We ran PBEsol0 on substitutional bromine on the sulfur site (site 2 of 4) in WMoSe₂S₂ [P3m1, #156] (on 1 of 12 sublattice sites) and found that its theoretical gap between filled and empty levels is 0.000 eV. When In₂GaB₃N₃P₃ [P31m, #157] is calculated with PBE, the theoretical gap between filled and empty levels is 0.046 eV. When Br substituting for Se in Cd2SeTe [R3m] (1 in 7) is calculated with PBEsol, the theoretical gap between filled and empty levels is 0.000 eV. When Sb substituting for Se in HfSn2S5Se [P3m1] (1 in 4) is calculated with r2SCAN+rVV10, the theoretical gap between filled and empty levels is 0.000 eV. When a neutral Pb vacancy (site 1 of 2) in KNaLi6Pb2O8 [P1] (36-atom cell) is calculated with PBEsol+D3, the theoretical gap between filled and empty levels is 0.086 eV. When substitutional germanium on the phosphorus site (next to 2 Cd and 2 Ta) in Cd₂GaTaP₄ [Pmm2, #25] (on 1 of 16 sublattice sites) is calculated with PBEsol (remark: doubtful: the moment doesn't fit the electron count, so bands are partly filled on this k-mesh), the theoretical gap between filled and empty levels is 0.000 eV. When substitutional cadmium on the copper site (site 1 of 2) in Cu₂InGaSe₄ [I4̄, #82] (on 1 of 8 sublattice sites) is calculated with RPBE, the theoretical gap between filled and empty levels is 0.000 eV. When substitutional tin on the indium site in chalcopyrite copper indium diselenide [I4̄2d, #122] (on 1 of 8 sublattice sites) is calculated with PBEsol, the theoretical gap between filled and empty levels is 0.000 eV. When the neutral arsenic self-interstitial in Ga₂NAs [P3m1, #156] (supercell of 32 atoms) is calculated with PBEsol, the theoretical gap between filled and empty levels is 0.000 eV. When a neutral S-on-Pb antisite in galena (PbS) [Fm-3m] (32-atom cell) is calculated with r2SCAN+rVV10, the theoretical gap between filled and empty levels is 0.000 eV. When substitutional silver on the zinc site in chalcopyrite-type zinc tin antimonide (with 25% silver) is calculated with mBJ, the theoretical gap between filled and empty levels is 0.000 eV. We ran HSE06+D3(BJ) on a neutral tin vacancy (site 4 of 4) in tin carbide [P6₃mc, #186] (supercell of 48 atoms) and found that its theoretical gap between filled and empty levels is 0.517 eV and its largest spin moment on one atom is 0.612 μB. When the neutral magnesium self-interstitial in MgCd₂Zn₃O₆ [P3m1, #156] (supercell of 36 atoms) is calculated with PBE, the theoretical gap between filled and empty levels is 0.000 eV. We ran PBEsol on a neutral Ge interstitial in Ge5Si3 [Cm] (32-atom cell) and found that its theoretical gap between filled and empty levels is 0.000 eV. We ran r²SCAN on scheelite-type KO₄I and found that its theoretical gap between filled and empty levels is 3.135 eV. When substitutional nitrogen on the oxygen site in lithium niobite [Cmcm, #63] (6.25% N-doped, under -1% (112̄0) epitaxial strain) is calculated with PBEsol, the theoretical gap between filled and empty levels is 0.000 eV.